DFT results

Formula; Symmetry; System; Method; DOS within ~0.2 eV of EF [states/eV per atom]
MgZr3Pt2PdAl2; Amm2; (010) surface, 18.6 Å film; BEEF-vdW; 0.745
MgMo2Si2; P4/mbm; (100) surface, 13.2 Å film; r²SCAN; 0.563